First-principles data

compound  space group  system  method  remark  result
monoclinic CsNO2  C2, monoclinic  -  GAM  -  transverse wave speed cT in a polycrystalline solid 1.001 km s⁻¹; elastic-constant Debye temperature TD 114.8 K
ZrAuGa  P63mc  -  DFT (r2SCAN)  -  phonon-limited basal-plane resistivity at 300 K 43.48 uOhm cm; phonon-induced electrical resistivity in the c direction at 300 K 83.75 uOhm cm; λe-ph 0.265; mean free path le of conduction electrons at 300 K 14.41 nm
trigonal TiTaSi2C4  P3m1, trigonal  -  DFT (r2SCAN)  -  volume 12 A^3/atom
Y2Ir2Cu  Immm  -1.5% uniaxial strain along [010]  DFT (PBEsol)  -  computed energy gap 0.0 eV
rhombohedral Mg3CdSe4  R-3m, rhombohedral  -  r²SCAN+rVV10+SOC  -  computed energy gap 1.5 eV
hexagonal CrS  P6_3/mmc, hexagonal  constrained to the CrSe lattice  BEEF-vdW  -  magnetic moment 2.0 μ_B/atom
Si7Ge9  P3m1  -  HISS  -  volume 21 A^3/atom
ScNb3Zr2  P-62m  -  DFT (r2SCAN)  -  enthalpy of formation 0.2 eV per atom
trigonal GaIn2PSb2  P3m1, trigonal  -  MACE-MPA-0 (machine-learned potential)  -  enthalpy of formation -0.1 eV per atom
tetragonal TlCs2Cl5  I4mm, tetragonal  -  PET-OMAD-S (machine-learned potential)  -  bulk modulus B 10 GPa
tetragonal ZnCuLaGe2  I-4m2, tetragonal  -  hybrid DFT (HSE06)  -  computed energy gap 0.0 eV
HfTiNbZn  P4mm  -  HSEsol  -  volume 17 A^3/atom
Ag2Au  I4/mmm  +3% biaxial strain in the (001) plane, other dimensions held  DFT (r2SCAN)  -  DOS within ~0.2 eV of EF 0.269 states/eV per atom; average vF 12.05 10⁵ m/s; E_strained − E_unstrained 20.92 meV/atom; average of the two in-plane principal stresses (tension taken as positive) 5.878 GPa
rhombohedral Al3InCd2O8  R-3m, rhombohedral  -  DFT (LDA)  -  volume 11 A^3/atom
AlB4N5  I-4m2  -0.75% biaxial strain in the (001) plane  M06-2X  -  computed energy gap 7.5 eV
tetragonal AlGa2CuLa  I-4m2, tetragonal  -  DFT (r2SCAN)  -  phonon-limited basal-plane resistivity at 300 K 16.60 uOhm cm; phonon-induced electrical resistivity in the c direction at 300 K 29.19 uOhm cm; λe-ph 0.321; mean free path le of conduction electrons at 300 K 11.22 nm
tetragonal FeLaGe3  I4mm, tetragonal  -2.25% biaxial strain parallel to (001), zero out-of-plane strain  hybrid DFT (HSE06)  -  computed energy gap 0.0 eV
Ti2VMoSi4  Pmm2  -  DFT (PBEsol)  -  enthalpy of formation -0.5 eV per atom
rhombohedral FeSc2KO6  R-3, rhombohedral  constrained to the KLa2FeO6 lattice  CHGNet 0.3.0+D3(BJ) (machine-learned potential)  without LO-TO splitting  maximum zone-center phonon frequency (no LO-TO splitting) 562 cm⁻¹
tetragonal Al5Ir4Ta  P4/mmm, tetragonal  -  DFT (LDA)  -  computed energy gap 0.0 eV
hexagonal Sc2S  P6_3mc, hexagonal  -  DFT (PBEsol)  doubtful  room-temperature resistivity 103 uOhm cm
tetragonal AgFeO4  I-4, tetragonal  -  MACE-MPA-0 (machine-learned potential)  without LO-TO splitting  maximum zone-center phonon frequency (no LO-TO splitting) 694 cm⁻¹
trigonal BiSrAsO6  P312, trigonal  -  DFT (r2SCAN)  without LO-TO splitting  maximum zone-center phonon frequency (no LO-TO splitting) 662 cm⁻¹
Sr2CuZnO4  P4/mmm  +1% biaxial strain in the (001) plane  r²SCAN+D4  -  computed energy gap 0.0 eV